{"formula": "Pd8Ge", "sg": "I4/mmm", "case": "neutral Pd monovacancy (next to 2 Ge and 10 Pd), 27-atom supercell", "xc": "r2SCAN", "density of states within about 0.4 eV of the Fermi level [states/eV per atom]": 0.966}
{"formula": "In5S7", "sg": "C2/m", "case": "neutral S monovacancy (site 1 of 4), 36-atom supercell", "xc": "HSE06", "density of states within about 0.4 eV of the Fermi level [states/eV per atom]": 0.132}
{"formula": "Y4Ru4Ga", "sg": "C2/m", "xc": "HSE06", "density of states within about 0.4 eV of the Fermi level [states/eV per atom]": 0.547}
{"formula": "ordered Zr0.625Ti0.375N", "sg": "P4/mmm", "case": "substitutional W impurity at the Zr site (site 1 of 3), x_W = 20%", "xc": "r2SCAN", "density of states within about 0.4 eV of the Fermi level [states/eV per atom]": 0.404}
{"formula": "ordered Hf2.5Ti0.5CN2", "sg": "P-3m1", "case": "neutral N monovacancy (site 2 of 2), 36-atom supercell", "xc": "r2SCAN", "density of states within about 0.4 eV of the Fermi level [states/eV per atom]": 0.262}
{"formula": "ditantalum silicide", "sg": "I4/mcm", "case": "substitutional Al impurity at the Ta site, 1 out of 16", "xc": "PBEsol", "density of states within about 0.4 eV of the Fermi level [states/eV per atom]": 0.558}
{"formula": "CuAl2-type iron distannide", "measured": "ordered moment = 1.6 μB (tetragonal, for Fe, neutron diffraction)", "xc": "PBEsol", "remark": "not the ground state", "density of states within about 0.4 eV of the Fermi level [states/eV per atom]": 0.629, "spin polarisation near the Fermi level [%]": -31.11, "largest spin moment on one atom [μB]": 1.587}
{"formula": "Ir2RhPt", "sg": "P4/mmm", "case": "neutral Pt antisite on the Ir site, 32-atom supercell", "xc": "PBEsol", "density of states within about 0.4 eV of the Fermi level [states/eV per atom]": 1.287}
{"formula": "platinum ditelluride", "sg": "C2/m", "case": "substitutional Nb impurity at the Pt site, 1 out of 12", "xc": "HSE06+D3(BJ)", "density of states within about 0.4 eV of the Fermi level [states/eV per atom]": 0.269}
{"formula": "TiSn2PtSe8", "sg": "P1", "case": "neutral Ti-on-Sn antisite (site 1 of 2), 24-atom cell", "xc": "GAM", "density of states within about 0.4 eV of the Fermi level [states/eV per atom]": 0.335}
{"formula": "Sr3Pt", "sg": "P312", "case": "substitutional Au impurity at the Pt site, 1 out of 6", "xc": "AM05", "density of states within about 0.4 eV of the Fermi level [states/eV per atom]": 0.665}
{"formula": "titanium monotelluride", "sg": "Pnma", "case": "substitutional Cl impurity at the Te site, 1 out of 16", "xc": "HSE06", "density of states within about 0.4 eV of the Fermi level [states/eV per atom]": 0.414}
{"formula": "HfSnS2", "sg": "R-3m", "case": "neutral Sn monovacancy, 36-atom supercell", "xc": "PBEsol", "density of states within about 0.4 eV of the Fermi level [states/eV per atom]": 0.404}
{"formula": "Mo2IrRh", "sg": "Pmm2", "case": "neutral Mo vacancy (site 2 of 2), 32-atom cell", "xc": "HISS", "density of states within about 0.4 eV of the Fermi level [states/eV per atom]": 0.623}
{"formula": "GeSi5C6", "sg": "Cm", "xc": "HSE06+D3(BJ)", "density of states within about 0.4 eV of the Fermi level [states/eV per atom]": 0.057}
{"formula": "ZrMoSeTe3", "sg": "P3m1", "case": "P substituting for Te (site 3 of 3), 1 in 12", "xc": "optB88-vdW", "density of states within about 0.4 eV of the Fermi level [states/eV per atom]": 0.396}
{"formula": "La8SbP3Te4", "sg": "R-3m", "case": "neutral P monovacancy, 32-atom supercell", "xc": "PBEsol", "density of states within about 0.4 eV of the Fermi level [states/eV per atom]": 0.528}
{"formula": "ReIr4", "sg": "I4/m", "xc": "TASK", "density of states within about 0.4 eV of the Fermi level [states/eV per atom]": 0.802}
{"formula": "Sr2SnSb2", "sg": "P4/mbm", "xc": "HSE06", "density of states within about 0.4 eV of the Fermi level [states/eV per atom]": 0.466}
{"formula": "La8AsSe4S3", "sg": "R-3m", "xc": "LDA", "density of states within about 0.4 eV of the Fermi level [states/eV per atom]": 0.539}
{"formula": "ordered Zr0.5Ti0.5N", "sg": "P4mm", "case": "substitutional S impurity at the N site (site 3 of 6), 1 out of 24", "xc": "r2SCAN", "density of states within about 0.4 eV of the Fermi level [states/eV per atom]": 0.407}
{"formula": "ordered In0.75Al0.25As0.25Sb0.75", "sg": "P3m1", "xc": "rev-vdW-DF2", "density of states within about 0.4 eV of the Fermi level [states/eV per atom]": 0.068}
{"formula": "La2Pd3AuGa4", "sg": "P-4m2", "case": "neutral Au antisite on the La site, 30-atom supercell", "xc": "r2SCAN", "density of states within about 0.4 eV of the Fermi level [states/eV per atom]": 0.545}
{"formula": "Re3As7", "sg": "Im-3m", "case": "substitutional Sn impurity at the As site (next to 1 As and 3 Re), 1 out of 28", "xc": "HSE06", "density of states within about 0.4 eV of the Fermi level [states/eV per atom]": 0.337}
{"formula": "Na2MgIrO4", "sg": "P2/m", "case": "Cl substituting for O (6-fold site), 1 in 16", "xc": "LAK", "density of states within about 0.4 eV of the Fermi level [states/eV per atom]": 0.203, "spin polarisation near the Fermi level [%]": -63.78, "net spin moment of the cell [μB]": 3.051, "largest spin moment on one atom [μB]": 0.690}
{"formula": "Ti4InSnC2", "sg": "P-6m2", "case": "neutral Sn monovacancy, 32-atom supercell", "xc": "LAK", "density of states within about 0.4 eV of the Fermi level [states/eV per atom]": 0.443}
{"formula": "Y4Zn3Sn", "sg": "R-3m", "case": "Cd substituting for Sn, 14.3% Cd", "xc": "HSE06", "density of states within about 0.4 eV of the Fermi level [states/eV per atom]": 0.534}
{"formula": "gallium antimonide", "sg": "R-3m", "xc": "PBEsol", "density of states within about 0.4 eV of the Fermi level [states/eV per atom]": 0.087}
{"formula": "1T-SiTe2", "sg": "P-3m1", "case": "Re substituting for Si, 11.1% Re", "xc": "rev-vdW-DF2", "remark": "doubtful: it relaxed to a cell whose proportions differ from the given one's by over 8%", "density of states within about 0.4 eV of the Fermi level [states/eV per atom]": 0.560}
{"formula": "Sr2CaGa2Ge2", "sg": "Immm", "xc": "r²SCAN+D3(BJ)-ATM", "density of states within about 0.4 eV of the Fermi level [states/eV per atom]": 0.272}
{"formula": "Ca3InO", "sg": "Pm-3m", "case": "neutral O vacancy, 35-atom cell", "xc": "r²SCAN+D4", "density of states within about 0.4 eV of the Fermi level [states/eV per atom]": 0.562}
{"formula": "Zr2PdSb3", "sg": "P-4m2", "case": "substitutional Ti impurity at the Zr site, x_Ti = 25%", "xc": "LDA", "density of states within about 0.4 eV of the Fermi level [states/eV per atom]": 0.596}